r²SCAN+rVV10 predicts that ZnGaSnSb3 [P21] has an energy of formation of -0.11 eV per atom.
r²SCAN+rVV10 predicts that triclinic NbRuS$_4$ [P$\bar{1}$] has an energy of formation of -0.90 eV per atom.
r²SCAN+rVV10 gives Co2B2O3Se3 [P3] an energy of formation of -1.38 eV per atom.
r²SCAN predicts that orthorhombic Cr$_2$FeP$_3$ [Pnma] has an energy of formation of -0.48 eV per atom.
r²SCAN predicts that Ba5C2F2 [C2/m] has an energy of formation of -1.31 eV per atom.
PBEsol gives MgTi2VN4 [R-3m] an energy of formation of -1.51 eV per atom.
r²SCAN+U gives monoclinic lithium chromium oxide (LiCrO$_2$) [C2/c] an energy of formation of -2.36 eV per atom.
r²SCAN predicts that rhombohedral Er$_2$MnAl$_3$ [R$\bar{3}$m] has an energy of formation of -0.52 eV per atom.